Computed values

| formula | system | functional | remark | result |
|---|---|---|---|---|
| reaction NbCl<sub>5</sub>(g) + SiH<sub>4</sub>(g) → Nb(SiH<sub>3</sub>)Cl<sub>4</sub>(g) + HCl(g) | - | ωB97M-V//ωB97X-D3(BJ) | not checked against measurements | reaction enthalpy at 298 K 84.2 kJ/mol; Gibbs energy of reaction at 100 °C and 1 bar 76.1 kJ/mol; Gibbs energy of reaction at 200 °C and 1 bar 73.9 kJ/mol; Gibbs energy of reaction at 300 °C and 1 bar 71.6 kJ/mol; Gibbs energy of reaction at 400 °C and 1 bar 69.2 kJ/mol |
| gas-phase reaction SiI3N(C(CH3)(NCH3))(CH3) → SiIN(C(CH3)(NCH3))(CH3) + I2 | - | r2SCAN-D4//PBE0-D3(BJ) | not checked against measurements | reaction enthalpy at 298 K 250.6 kJ/mol |
| the gas-phase reaction Sb(NiPr2)3 → SbH(NiPr2)2 + iPrN=CMe2 | - | r2SCAN-D4//PBE0-D3(BJ) | not checked against measurements | reaction enthalpy at 298 K 56.8 kJ/mol |
| gas-phase reaction Zn(OMe)2 + H2S → Zn(OMe)(SH) + MeOH | - | ωB97M-V//PBE0-D3(BJ) | not checked against measurements | reaction enthalpy at 298 K -64.3 kJ/mol; Gibbs energy of reaction at 298 K and 1 bar -69 kJ/mol; Gibbs energy of reaction at 500 K and 1 bar -73 kJ/mol; Gibbs energy of reaction at 700 K and 1 bar -77 kJ/mol |
| the gas-phase insertion RuOF4 + SiH2 → RuO(SiH2F)F3 | - | CCSD(T)//ωB97X-D3(BJ) | the same calculation in ωB97M-V missed its lab check on transition metals' reaction enthalpies; a species has a lower, rearranged form | reaction enthalpy at 298 K -455.9 kJ/mol |
| gas-phase insertion reaction of SiH<sub>2</sub> with SiCl(CH<sub>3</sub>)<sub>3</sub> giving CH<sub>3</sub>SiH<sub>2</sub>SiCl(CH<sub>3</sub>)CH<sub>3</sub> | - | PBE0-D3(BJ)//ωB97X-D3(BJ) | - | reaction enthalpy at 298 K -232.6 kJ/mol |
| gas-phase ligand exchange Ru(Me-amd)2(CO)2 + AlH3 → RuH(Me-amd)(CO)2 + AlH2(Me-amd) | Me-amd: N,N'-dimethylacetamidinate | r2SCAN-D4//ωB97X-D3(BJ) (ωB97X-V for some structures) | not checked against measurements | reaction enthalpy at 298 K -137.4 kJ/mol |
| the gas-phase reaction MoOF4 + Si(NH2)4 → Mo(NHSi(NH2)3)(OH)F4 | second reactant: a molecular model of an amino group; surface modeled: silicon nitride | ωB97M-V//ωB97X-D3(BJ) (ωB97X-V for some structures) | not checked against measurements; a species has a lower, rearranged form | reaction enthalpy at 298 K 41.5 kJ/mol; Gibbs energy of reaction at 100 °C and 1 bar 103.4 kJ/mol; Gibbs energy of reaction at 200 °C and 1 bar 121.0 kJ/mol; Gibbs energy of reaction at 300 °C and 1 bar 138.6 kJ/mol; Gibbs energy of reaction at 400 °C and 1 bar 156.1 kJ/mol |
| the gas-phase reaction Ge(tBu)Cl3 → GeHCl3 + Me2C=CH2 | - | r2SCAN-D4//PBE0-D3(BJ) | not checked against measurements | reaction enthalpy at 298 K 130.6 kJ/mol |
| the gas-phase protolysis AlF3 + (CH3)2NNH2 → Al(CH3N(CH3)NH)F2 + HF | - | r2SCAN-D4//ωB97X-D3(BJ) | - | reaction enthalpy at 298 K 54.3 kJ/mol |
| reaction RuCl2(CO)3(g) + Si2H6(g) → Ru(SiH3)Cl(CO)3(g) + SiH3Cl(g) | - | PW6B95-D3(BJ)//ωB97X-D3(BJ) | not checked against measurements | reaction enthalpy at 298 K -121.2 kJ/mol |
| gas-phase reaction BH2(OEt) → BH2(OH) + C2H4 | - | ωB97M(2)//PBE0-D3(BJ) | not checked against measurements | reaction enthalpy at 298 K 65.6 kJ/mol |